Computed values

CsLaHfZrO6 (Amm2), (2+2) SL by r2SCAN meta-GGA => me* 0.72 m₀
zinc-blende GaP by r2SCAN meta-GGA => polycrystalline shear modulus in the Voigt-Reuss-Hill approximation 56.07 GPa, E_VRH 139.4 GPa, C11 143.2 GPa, C12 64.18 GPa, C44 70.89 GPa, polycrystalline Poisson's ratio ν (Hill average) 0.243; vs experiment: shear modulus 58 GPa (zincblende, isotropic polycrystal average), Young's modulus 140 GPa, C11 142 GPa (cubic, single crystal, 298 K), C12 62.53 GPa (zincblende, single crystal, 300 K, n-type, 1-8e16 cm-3), C44 70.47 GPa (zincblende, single crystal, 300 K, n-type, 1-8e16 cm-3), Poisson's ratio 0.31 (single crystal)